r2SCAN+rVV10 gives orthorhombic Hg2CdTe2S (space group Cmc21) a bulk modulus of 48 GPa.